Formula & Symmetry & System & Theory & Remark & Result \\
\hline
melt-quenched amorphous InGaZnO$_{4}$ (quench rate 270 K/ps) & - & O atom (bonded to 4 Zn; 3.09 Å from the defect) at an O vacancy holding one H (charge +1; as H on metal; the missing O was bonded to 1 In and 2 Zn; nearest metals Zn at 1.8 Å, In at 2.2 Å, Zn at 2.3 Å, In at 2.8 Å and Ga at 3.1 Å) & r²SCAN & not checked against measurements; a learned potential made the glass; includes a lasting rearrangement of the glass; without the cell's charged background, about 0.2 eV higher per unit of positive charge; with the core hole its sign may differ & initial-state ΔBE(O 1s) vs. the O mean in the defect-free film 0.10 eV; initial-state O 1s core-level binding energy shift relative to the same atom in the defect-free structure -0.34 eV \\
α-cristobalite SiO2(101) with 4.9 single silanols per nm² & - & etch step (*O)3Si(SH) + HCl(g) → (*O)2SiCl(SH) + *OH (HCl breaking the Si-O back bond), 1.63 nm² cell & HSE06-D3(BJ)//r2SCAN+rVV10 & not checked against measurements & pre-reaction adsorption energy (negative = favorable) -0.44 eV; reaction energy ΔE$_{r}$ (product relative to isolated reactants) 0.93 eV; reaction energy ΔE at the best site identified (product minus isolated reactants) 0.08 eV \\
Si & - & Ir substitutional, charge +1, no free-carrier scattering, 1e20 defects/cm³ & PBEsol (partly with r2SCAN force constants) + T-matrix and Boltzmann transport & the same calculation in r2SCAN missed its lab check on dopants that give free carriers; from a small supercell, whose images affect the defect strongly & mean inverse phonon lifetime at 1 THz from defect-induced force-constant changes alone 0.066 ns⁻¹; mean inverse phonon lifetime at 1.5 THz from defect-induced force-constant changes alone 0.33 ns⁻¹; mean inverse phonon lifetime at 2 THz from defect-induced force-constant changes alone 1.1 ns⁻¹; mean inverse phonon lifetime at 3 THz from defect-induced force-constant changes alone 14 ns⁻¹; mean inverse phonon lifetime at 4 THz from defect-induced force-constant changes alone 61 ns⁻¹; mean inverse phonon lifetime at 6 THz from defect-induced force-constant changes alone 71 ns⁻¹ \\
bare Ru(0001) & - & reaction HfCp(NMe2)3 → Hf(C5H5)(NMe2)2* + NMe2* (HfCp(NMe2)3 = (cyclopentadienyl)tris(dimethylamido)hafnium) at a full inhibitor layer of thiophene (bound by thiophene → C4H4S*; 2.5 per nm²), less one molecule per cell,, 1.57 nm² cell, gas at 10 Pa & transition-state theory on rev-vdW-DF2//r2SCAN+rVV10 & not checked against measurements; no saddle was found; the product can fall back, so it assumes a further step that takes 1 s; the products lie above the transition state; with estimated vibrations & log10 of the site-normalized net reaction rate in s⁻¹ at 150 °C, with competing channels neglected -19.0; log10 of the site-normalized net reaction rate in s⁻¹ at 250 °C, with competing channels neglected -19.3; log10 of the site-normalized net reaction rate in s⁻¹ at 350 °C, with competing channels neglected -19.4 \\
monoclinic HfO$_{2}$ & P2$_{1}$/c & Tc at the Hf position, in its lowest form at each charge & HSE & the supercell may bias an open shell's anisotropy; not checked against measurements & defect level E(0/-1) − E$_{v}$, hydrostatic strain with ΔV/V₀ = -1.5% 3.943 eV; defect level E(0/-1) − E$_{v}$, hydrostatic strain with ΔV/V₀ = +1.5% 3.849 eV; Fermi level above E$_{V}$ at which the stable charge state changes between 0 and -1, with -2% biaxial strain in the (001) plane 4.068 eV; Fermi level above E$_{V}$ at which the stable charge state changes between 0 and -1, with +2% biaxial strain in the (001) plane 3.751 eV; thermodynamic transition level ε(0/-1) relative to the valence band maximum, uniaxial stress along [100] giving -1% strain 3.942 eV; thermodynamic transition level ε(0/-1) relative to the valence band maximum, uniaxial stress along [100] giving +1% strain 3.832 eV \\
clean Mo(110) surface & - & reaction MoCl5 → MoCl4* + Cl* at a full inhibitor layer of trimethylamine (bound by NMe3 → C3H8N* + ½ H2; 3.3 per nm²), 1.54 nm² cell & r2SCAN+rVV10 & the inhibitors move aside, over an unknown barrier & min of the two reacting Mo-Cl distances at the TS 2.57 Å; d$_{long}$(Mo-Cl) of the reacting pairs at the TS 2.75 Å \\